monoclinic (P21/c) Hf0.5Zr0.5O2 with Er on 18.8% of the cation sites and compensating vacancies on 4.69% of the O sites, stress-free, one quasi-random Hf13Zr13Er6O61 cell; LDA (remark: not checked against measurements; 4f levels left out); theoretical band gap (counting any defect levels) 3.58 eV
tetragonal (P42/nmc) Hf0.5Zr0.5O2 with Sr on 6.25% of the cation sites and compensating vacancies on 3.12% of the O sites, clamped to the polar phase's (111) plane at -2% biaxial strain, in its own lowest orientation, one quasi-random Hf15Zr15Sr2O62 cell; HSE06 on r2SCAN+rVV10 geometries (remark: not checked against measurements; the tetragonal cell is distorted, and is tetragonal only on average); theoretical band gap (counting any defect levels) 5.49 eV
SrTiO3 in the perovskite structure with 1 La and 1 Ga substituting for Sr and Ti, respectively, per 8 f.u., one quasirandom arrangement, vanishing stress tensor, sp. gr. P1; LDA (remark: not checked against measurements); theoretical band gap 2.03 eV
non-polar orthorhombic (Pbcn) HfO2 with Si on 12.5% of the cation sites, with the dopants filling adjacent cation planes in turn, normal to the polar phase's a axis, stress-free, Hf28Si4O64 cell; r2SCAN (remark: not checked against measurements); theoretical band gap (counting any defect levels) 4.72 eV
rutile TiO2 with 4 Ga for Ti and 2 O vacancies in 8 formula units, lowest arrangement found, stress-free, space group P1; LDA (remark: not checked against measurements; the rutile cell is probably only metastable); theoretical band gap 2.27 eV
HfO2 in the orthorhombic Pbcn structure with 12.5% Fe on the cation sublattice and 3.12% charge-compensating vacancies on the O sublattice, no applied stress, one SQS realization with cell contents Hf28Fe4O62; HSE06 on r2SCAN+rVV10 geometries (remark: not checked against measurements); theoretical band gap (counting any defect levels) 3.84 eV
polar orthorhombic (Pca21) ZrO2 with Gd on 6.25% of the cation sites, Si on 3.12% of the cation sites and compensating vacancies on 1.56% of the O sites, stress-free, one quasi-random Zr29Gd2SiO63 cell, lowest unconstrained path found for polarization reversal in 32 formula units; HSE06 on r2SCAN+rVV10 geometries (remark: 4f levels left out); theoretical band gap (at the transition state) 5.09 eV
polar Pca2₁ phase of Hf0.5Zr0.5O2 with 6.25 cat.% Ti, (111) layer, +3% biaxial strain, one quasi-random Hf15Zr15Ti2O64 structure, lowest polarization-inversion path found with no constraint on the path, 32 formula units; HSE06 on r2SCAN+rVV10 geometries; theoretical band gap (at the transition state) 4.91 eV
ZrO2:Ge (6.25 cat%) in the monoclinic P21/c phase, coherent with the (001) plane of the polar phase at -2% biaxial strain, in its own most stable orientation, one SQS supercell (Zr30Ge2O64); HSE06 on r2SCAN+rVV10 geometries (remark: not checked against measurements); theoretical band gap (counting any defect levels) 4.99 eV
beryllium-doped Zn0.67Mg0.33O, rocksalt phase, doping level 16.7% of cation sites, no applied stress, one SQS realization with cell contents Zn24Mg16Be8O48; r2SCAN+rVV10 (remark: the same calculation in HSE06 missed its lab check); theoretical band gap (counting any defect levels) 2.55 eV
Sn-alloyed CaTiO3 perovskite with 3 Sn on the Ti sublattice per 8 formula units, one quasirandom arrangement, vanishing stress tensor, sp. gr. P1; HSE06 on r2SCAN+rVV10 geometries (remark: not checked against measurements); theoretical band gap 4.16 eV
polar Pca2₁ phase of Hf0.5Zr0.5O2 with 6.25 cat.% Ce, (111) film, +2% biaxial strain, one Hf15Zr15Ce2O64 SQS; LDA (remark: not checked against measurements); theoretical band gap (counting any defect levels) 2.08 eV